MgMoRh$_{2}$ intermetallic (#123) by r2SCAN meta-GGA => mean atomic volume 14.7 Å³/atom
La$_{3}$Mg$_{7}$Ir$_{4}$ intermetallic (#12) by r2SCAN meta-GGA => nearest-neighbour bond length d(Mg–Ir) 2.66 Å, nearest-neighbour bond length d(La–Ir) 2.95 Å
θ-dinickel silicide by r2SCAN meta-GGA => ε′(633 nm) -2.5, imaginary dielectric function ε$_{2}$(633 nm) 14
CaGeIr$_{2}$Si (#107) by r2SCAN meta-GGA => mean atoms-in-molecules (AIM) basin volume for Ca 12.8 Å^3, mean atoms-in-molecules (AIM) basin volume for Ir 22.2 Å^3, mean atoms-in-molecules (AIM) basin volume for Ge 17.0 Å^3, mean atoms-in-molecules (AIM) basin volume for Si 12.0 Å^3
Ca$_{3}$AgAu$_{2}$In$_{3}$ intermetallic (#189) by r2SCAN meta-GGA => computed energy band gap 0.00 eV
Na$_{3}$CeRh$_{2}$Se$_{6}$ (sodium cerium rhodium selenide) (#12) by r2SCAN meta-GGA => resistivity × MFP, worst axis 305 ×10⁻¹⁶ Ω m², degree of transport spin polarisation 75 %
Cs$_{2}$RbNbTe$_{4}$ (cesium rubidium niobium telluride) (#121) by r²SCAN+rVV10 shifted to the HSE06 gap => n$_{∞}$ 2.35, optical permittivity ε$_{opt}$ 5.51, n(589 nm) 2.88, double refraction at long wavelengths 0.018, Δn at 589 nm 0.042, direct absorption onset at α = 1 μm⁻¹ 1.88 eV
Ti$_{3}$Sn intermetallic (#59) by r2SCAN meta-GGA => L* (CIELAB colour) 77, CIELAB a* (+ red, − green) 1, CIELAB yellow-blue coordinate b* 1, C* (CIELAB color) 2
Ba$_{2}$AgIn$_{3}$Al$_{4}$ intermetallic (#115) by r2SCAN meta-GGA => density 5.37 g cm⁻³
La$_{20}$Cu$_{9}$O$_{40}$ (lanthanum copper oxide) (#2) by r2SCAN meta-GGA => separation of the two highest valence bands in the VBM spin channel 0.00 eV
AgO$_{7}$P$_{2}$Pd (#5) by r2SCAN meta-GGA => bulk modulus divided by modulus of rigidity 2.77, longitudinal sound velocity 5.92 km s⁻¹, transverse wave speed c$_{T}$ 2.92 km s⁻¹, average sound velocity 3.28 km s⁻¹, characteristic Debye temperature Θ 426 K, minimum lattice thermal conductivity 1.2 W/m-K
C$_{15}$H$_{15}$Cl$_{5}$Cu$_{5}$N$_{3}$S$_{3}$ (#8) by r²SCAN+rVV10 shifted to the HSE06 gap => computed onset–gap separation (E$_{onset}$ − E$_{gap}$) 0.12 eV, direct absorption onset at α = 10 μm⁻¹ 2.85 eV, optical absorption coefficient for vertical transitions at a wavelength of 589 nm 0.00 per μm, η$_{max}$ of an ideal 0.5 μm thick solar cell (direct transitions only) 8.3 %
La$_{3}$NiPt$_{8}$ intermetallic (#8) by r2SCAN meta-GGA => D(E$_{F}$) with spin-orbit interaction 0.61 per eV per atom, cohesive energy including spin-orbit coupling 5.66 eV/atom
PRh$_{2}$SiYb (#107) by r2SCAN meta-GGA => 5d-projected electron count per Yb site in the occupied bands 2.0, 4f-projected electron count per Yb site in the occupied bands 13.7, barycentre of the filled part of the Yb 4f band referenced to the Fermi energy -0.39 eV, 4d-projected electron count per Rh site in the occupied bands 8.3, barycentre of the filled part of the Rh 4d band referenced to the Fermi energy -3.49 eV, 3p-projected electron count per Si site in the occupied bands 2.6
La$_{2}$Os$_{2}$Cl (lanthanum osmium chloride) (#194) by r²SCAN+rVV10 => imaginary dielectric function ε$_{2}$ (interband only) at 0.5 eV 19, imaginary dielectric function ε$_{2}$ (interband only) at 0.75 eV 26, imaginary dielectric function ε$_{2}$ (interband only) at 1 eV 19, imaginary dielectric function ε$_{2}$ (interband only) at 1.25 eV 14, imaginary dielectric function ε$_{2}$ (interband only) at 1.5 eV 8.9, imaginary dielectric function ε$_{2}$ (interband only) at 2 eV 10
Ca2Ag (Pnma) by r2SCAN meta-GGA => mean atoms-in-molecules (AIM) basin volume for Ca 27.6 Å^3, mean atoms-in-molecules (AIM) basin volume for Ag 44.2 Å^3
BrCu$_{3}$Se$_{2}$ (#9) by r2SCAN meta-GGA => formation enthalpy -0.25 eV/atom
Mg$_{3}$In$_{2}$S$_{6}$ (magnesium indium sulfide) (#146) by r²SCAN+rVV10 => hull distance 78 meV per atom, cohesive energy of the solid 3.87 eV/atom, density 3.07 g cm⁻³
Fe$_{4}$Pd$_{5}$Cu intermetallic (#123) by r2SCAN meta-GGA => 3d-projected electron count per Fe site in the occupied bands 6.5, barycentre of the filled part of the Fe 3d band referenced to the Fermi energy -3.26 eV, 4d-projected electron count per Pd site in the occupied bands 9.3, barycentre of the filled part of the Pd 4d band referenced to the Fermi energy -3.38 eV, 3d-projected electron count per Cu site in the occupied bands 9.8, barycentre of the filled part of the Cu 3d band referenced to the Fermi energy -2.27 eV
Cu$_{2}$SSe$_{3}$SnZn (#1) by r2SCAN meta-GGA => bulk modulus B$_{0}$ 67 GPa
YPdPt intermetallic (#63) by r2SCAN meta-GGA => D(E$_{F}$) with spin-orbit interaction 0.30 per eV per atom
SrPt$_{2}$Bi$_{2}$ intermetallic (#129) by r²SCAN+rVV10 => 5d-projected electron count per Pt site in the occupied bands 9.2, barycentre of the filled part of the Pt 5d band referenced to the Fermi energy -3.18 eV, 6s-projected electron count per Bi site in the occupied bands 1.8, barycentre of the filled part of the Bi 6s band referenced to the Fermi energy -11.36 eV, 6p-projected electron count per Bi site in the occupied bands 3.5, barycentre of the filled part of the Bi 6p band referenced to the Fermi energy -3.61 eV
AgLaSeTe (#166) by r²SCAN+rVV10 => computed smallest direct band-gap energy E$_{g}$,dir 1.83 eV, computed electronic band gap E$_{g}$ with SOC included 1.62 eV
CuSeO4 (P-1) by r²SCAN+U => maximum spin moment within an atomic sphere 0.73 μ_B; vs experiment: CuSeO4 (Pnma): ordered moment 0.9 μB (for Cu, 7.2 K)
CeZr$_{7}$O$_{16}$ (cerium zirconium oxide) (#1) by HSE06 hybrid DFT => computed energy band gap 3.86 eV
ScZn$_{2}$Al intermetallic (#40) by r2SCAN meta-GGA => main component V$_{zz}$ of the EFG tensor at Sc 0.91 ×10²¹ V/m², asymmetry parameter η of the Sc EFG tensor 0.71, Sc quadrupolar coupling constant C$_{Q}$ (absolute value) 4.85 MHz, Sc NQR frequency ν$_{NQR}$ (highest line) 0.982 MHz, main component V$_{zz}$ of the EFG tensor at Al 2.18 ×10²¹ V/m², asymmetry parameter η of the Al EFG tensor 0.22
AsS$_{2}$SnY$_{4}$ (#74) by r2SCAN meta-GGA => N_4d(E$_{F}$) of Y in states/(eV·Y atom) 0.43, N_5s(E$_{F}$) of Sn in states/(eV·Sn atom) 0.002, N_5p(E$_{F}$) of Sn in states/(eV·Sn atom) 0.28, N_4s(E$_{F}$) of As in states/(eV·As atom) 0.002, N_4p(E$_{F}$) of As in states/(eV·As atom) 0.074, N_3p(E$_{F}$) of S in states/(eV·S atom) 0.061
RbC$_{10}$ (rubidium carbide) (#204) by r2SCAN meta-GGA => mean atoms-in-molecules (AIM) basin volume for Rb 27.8 Å^3, mean atoms-in-molecules (AIM) basin volume for C 9.9 Å^3
BaGa2As2 (P2/m) by r²SCAN+rVV10 => occupied As 4s band center relative to the valence band maximum -11.11 eV, 4p-projected electron count per As site in the occupied bands 4.0, occupied As 4p band center relative to the valence band maximum -3.12 eV
As$_{4}$Ba$_{8}$F$_{2}$O (#139) by r²SCAN+rVV10 => bulk modulus B$_{0}$ 44 GPa
Ge$_{2}$O$_{6}$SnZn (#15) by r2SCAN meta-GGA => r2SCAN E$_{g}$ w/o SOC 2.66 eV
Ta$_{2}$NbIr intermetallic (#40), recoil-free γ-ray resonance absorption by iridium-193 by r2SCAN meta-GGA => isomeric shift of iridium referred to Ir metal 1.47 mm/s